Computed values

monoclinic ordered ZnS₀.₂₅Se₀.₇₅ (No. 8), neutral V_Zn (site 2 of 4), 32-atom supercell, referenced to the pure elements / GGA-PBEsol / formation energy 3.3 eV
hexagonal ScHfPd₆ (No. 194), Mn_Sc, 1 out of 4 / GGA-PBEsol / density of states within about 0.4 eV of the Fermi level 0.568 states/eV per atom / spin polarisation near the Fermi level 5.60 % / net spin moment of the cell 3.819 μB / largest spin moment on one atom 3.867 μB